formula  system  theory  remark  thermochemical threshold energy at 0 K [eV]
gas-phase dissociative ionization e⁻ + SbCl2(NMe2) → SbCl2 + NMe2⁺ (rearranged) + 2 e⁻  -  CCSD(T)//ωB97X-D3(BJ)  not checked against measurements  8.21
gas-phase dissociative ionization e⁻ + YCp2(SiH3) → YCp2 + SiH3⁺ + 2 e⁻  -  PBE0-D3(BJ)//ωB97X-D3(BJ)  not checked against measurements  11.00
gas-phase dissociative electron attachment e⁻ + Se(NEt2)(OH) → Se(OH) + NEt2⁻  -  CCSD(T)//ωB97X-D3(BJ)  not checked against measurements  1.57
gas-phase dissociative ionization e⁻ + Ru(NH2)(hfac)(CO)2 → Ru(hfac)(CO)2⁺ + NH2 + 2 e⁻  hfac: hexafluoroacetylacetonato  ωB97M-V//ωB97X-D3(BJ)  not checked against measurements  10.49
gas-phase dissociative electron attachment e⁻ + Mg(EtCp)(OH) → Mg(EtCp) + OH⁻  -  B2GP-PLYP-D3(BJ)//ωB97X-D3(BJ)  not checked against measurements  2.92
gas-phase dissociative ionization e⁻ + CoCp(CO)(NCMe) → CoCp(CO) + MeCN⁺ + 2 e⁻  NCMe: acetonitrile  B2GP-PLYP-D3(BJ)//ωB97X-D3(BJ)  not checked against measurements; the double hybrid and the other functionals disagree; a ground state's spin is unsure  13.32
gas-phase dissociative electron attachment e⁻ + SeMe(NHtBu) → Se(NHtBu)⁻ + CH3  -  B2GP-PLYP-D3(BJ)//ωB97X-D3(BJ)  not checked against measurements  0.86
gas-phase dissociative ionization e⁻ + PtMe2(PMe3) → PtMe(PMe3) + CH3⁺ + 2 e⁻  -  PBE0-D3(BJ)//ωB97X-D3(BJ)  not checked against measurements  12.41
the gas-phase dissociative electron attachment e⁻ + SbH(iPr)2 → Sb(iPr)2 + H⁻  -  r2SCAN-D4//ωB97X-D3(BJ)  not checked against measurements  2.08
the gas-phase dissociative electron attachment e⁻ + SiMe3(NEtMe) → SiMe3 + NEtMe⁻  -  CCSD(T)//ωB97X-D3(BJ)  not checked against measurements  3.47
gas-phase dissociative ionization e⁻ + Co(CO)2(NO)(NMe3) → Co(CO)(NO)(NMe3) + CO⁺ + 2 e⁻  -  PBE0-D3(BJ)//ωB97X-D3(BJ)  not checked against measurements  15.28
dissociative electron capture by gaseous MoF5(SH) to give MoF4(SH)⁻ and atomic fluorine  -  CCSD(T)//ωB97X-D3(BJ)  not checked against measurements; some of this molecule's thresholds have a large triples correction  0.07
the gas-phase dissociative electron attachment e⁻ + Ir(iPr-amd)(C2H4) → Ir(iPr-amd)⁻ (rearranged) + C2H4  iPr-amd: N,N'-diisopropylacetamidinato  r2SCAN-D4//ωB97X-D3(BJ)  not checked against measurements; includes a large, rough spin-orbit shift; a ground state's spin is unsure  1.88
gas-phase dissociative electron attachment e⁻ + TeMe(OtBu) → Te(OtBu) + CH3⁻  -  B2GP-PLYP-D3(BJ)//ωB97X-D3(BJ)  not checked against measurements  2.21
the gas-phase dissociative electron attachment e⁻ + BH2(NiPr2) → BH(NiPr2) + H⁻  -  CCSD(T)//ωB97X-D3(BJ)  not checked against measurements  3.78
gas-phase dissociative ionization e⁻ + BH(tBu)2 → B(tBu)2⁺ + H + 2 e⁻  -  B2GP-PLYP-D3(BJ)//ωB97X-D3(BJ)  not checked against measurements  9.74
the gas-phase dissociative electron attachment e⁻ + Y(NH2)(NMe2)2 → Y(NMe2)2⁻ + NH2  -  B2GP-PLYP-D3(BJ)//ωB97X-D3(BJ)  not checked against measurements  3.42
gas-phase dissociative electron attachment e⁻ + GeMe2(iPr) → GeMe2⁻ + iPr  -  CCSD(T)//ωB97X-D3(BJ)  not checked against measurements  1.29
gas-phase dissociative electron attachment e⁻ + HfCp(OMe) → HfCp + OCH3⁻  -  CCSD(T)//ωB97X-D3(BJ)  not checked against measurements; spin-contaminated  3.70
the gas-phase ion-pair formation e⁻ + RuH(iPr-amd)(CO)2 → RuH(iPr-amd)(CO)⁻ + CO⁺ + e⁻  iPr-amd: N,N'-diisopropylacetamidinato  ωB97M-V//ωB97X-D3(BJ)  not checked against measurements  14.85
gas-phase dissociative electron attachment e⁻ + Mn(OH)(Me-amd) → Mn(Me-amd)⁻ + OH  Me-amd: N,N'-dimethylacetamidinato  B2GP-PLYP-D3(BJ)//ωB97X-D3(BJ)  not checked against measurements  4.15
gas-phase dissociative electron attachment e⁻ + NbPhCl4 → NbCl4 + Ph⁻  -  r2SCAN-D4//ωB97X-D3(BJ)  not checked against measurements  1.24
gas-phase ion-pair formation e⁻ + InCl2(hmds) → InCl2⁻ + hmds⁺ (rearranged) + e⁻  hmds: bis(trimethylsilyl)amido  r2SCAN-D4//ωB97X-D3(BJ)  not checked against measurements  5.64
gas-phase dissociative electron attachment e⁻ + BBr3(NHMe2) → BBr2(NHMe2)⁻ + Br  -  PBE0-D3(BJ)//ωB97X-D3(BJ)  not checked against measurements  3.82
gas-phase dissociative ionization e⁻ + Sb(NEtMe)2(OH) → Sb(NEtMe)(OH) + NEtMe⁺ (rearranged) + 2 e⁻  -  PBE0-D3(BJ)//ωB97X-D3(BJ)  not checked against measurements  7.57
gas-phase dissociative electron attachment e⁻ + Ni(allyl)(hfac) → Ni(hfac)⁻ + allyl  hfac: hexafluoroacetylacetonato  ωB97M-V//ωB97X-D3(BJ)  not checked against measurements; the double hybrid and the other functionals disagree; a ground state's spin is unsure  0.99
Cl⁺ fragment ion production via e⁻ + SnCl3(NSi2H6) → SnCl2(NSi2H6) + Cl⁺ + 2e⁻ in the gas phase  -  CCSD(T)//ωB97X-D3(BJ)  not checked against measurements  16.57
gas-phase dissociative ionization e⁻ + CrO2(NEtMe)2 → CrO2(NEtMe) + NEtMe⁺ (rearranged) + 2 e⁻  -  B2GP-PLYP-D3(BJ)//ωB97X-D3(BJ)  not checked against measurements; the double hybrid and the other functionals disagree; spin-contaminated  9.61
the gas-phase dissociative electron attachment e⁻ + Zr(iPr)Cl3 → Zr(iPr)Cl2 + Cl⁻  -  CCSD(T)//ωB97X-D3(BJ)  not checked against measurements  1.54
gas-phase dissociative ionization e⁻ + WHEt5 → WHEt4⁺ (rearranged) + C2H5 + 2 e⁻  -  ωB97M-V//ωB97X-D3(BJ)  not checked against measurements; a ground state's spin is unsure  7.76
the gas-phase dissociative ionization e⁻ + CrO2Et2 → Cr(O)Et2 + O⁺ + 2 e⁻  -  ωB97M-V//ωB97X-D3(BJ)  not checked against measurements; unsure, as CCSD(T) disagrees; the double hybrid and the other functionals disagree  18.64
gas-phase dissociative electron attachment e⁻ + YH(tBu)2 → YH(tBu)⁻ (rearranged) + tBu  -  r2SCAN-D4//ωB97X-D3(BJ)  not checked against measurements  1.64